Simulation summary

Q: What does MACE-MPA-0+D3(BJ) (machine-learned potential) give for KLiNb2O6 in R3?
A: The volume is 13 Å3/atom.